Simulation summary

Task: estimate the r²SCAN+rVV10 result for PbBi2Te2Se2 in P2/m (-3% uniaxial strain along [100]).
Answer: volume 31.8 Å³ per atom

Q: What does DFT-PBEsol give for WGa8 in I4/mmm, No. 139?
A: The density of states within about 0.2 eV of the Fermi level is 0.477 states/eV per atom.

Q: What does DFT-PBEsol give for HfFe4Pt in F-43m, No. 216 (collinear uudd ordering)?
A: The theoretical band gap is 0.00 eV.

Q: What does DFT-PBEsol give for GdVO4 in P2/c, No. 13 (with the lattice vectors of GdTaO4)?
A: The largest spin moment on one atom is 6.881 μB.

Q: What does DFT-PBEsol give for SrMg2Hg6 in Immm, No. 71 ((001)-plane biaxial strain: +2.4%)?
A: The volume is 24.4 Å³ per atom.

Task: estimate the BEEF-vdW result for Mn3Fe3PtCo in P4mm, No. 99 ((001)-plane biaxial strain: -0.75%) (remark: doubtful).
Answer: net magnetic moment 0.67 μB per atom

Q: What does DFT (r2SCAN) give for keatite (SiO2) in P4_32_12, No. 96 ([001]–[110] shear strain: +1.2%)?
A: The mean electron effective mass is 0.53 electron masses.
As measured, SiO2 (amorphous) has an electron mass of 0.5 m_e (film, tunnelling effective mass, thermally grown thin oxide, Fowler-Nordheim tunnelling).

Task: estimate the DFT-PBEsol result for In3Ga5P6As2 in R3m.
Answer: formation energy -0.27 eV per atom

Q: What does HSE06+D3 give for Bi3SbSeTe5 in Pm, No. 6 ((001)-plane biaxial strain: -0.5%)?
A: The volume is 32.9 Å³ per atom.

Q: What does DFT (r2SCAN) give for Ga5N3As2 in I4/mmm, No. 139?
A: The formation energy is 0.28 eV per atom.

Q: What does PET-OMat-S (machine-learned potential) give for Hf3Ti3CN2 in P31m (remark: without LO-TO splitting)?
A: The highest zone-center phonon frequency is 602 cm⁻¹.

Q: What does PET-OMat-S (machine-learned potential) give for Co2VSi2 in I4/mmm, No. 139?
A: The formation energy is -0.35 eV per atom.

Task: estimate the DFT-PBEsol result for Zr3TaC2N2 in R-3m, No. 166 (+2% biaxial strain parallel to (0001), zero out-of-plane strain).
Answer: density of states within about 0.2 eV of the Fermi level 0.306 states/eV per atom, energy relative to the unstrained cell 18.05 meV/atom and mean in-plane stress, positive in tension 11.93 GPa

Q: What does DFT-PBEsol give for ScIn3C3 in P6_3/mmc, No. 194 (with the lattice vectors of ScGa3C3)?
A: The theoretical smallest direct gap is 0.741 eV.

Task: estimate the MACE-MPA-0+D3(BJ) (machine-learned potential) result for MgCdSn4O6 in Pm, No. 6 ((001)-plane biaxial strain: +2%).
Answer: energy relative to the unstrained cell 1.527 meV/atom and mean in-plane stress, positive in tension 0.770 GPa

Task: estimate the SCAN+rVV10 result for Ti3Pd2Ni2P4 in Pm, No. 6 (with the lattice vectors of Zr3Pd2Ni2P4).
Answer: density of states within about 0.4 eV of the Fermi level 0.453 states/eV per atom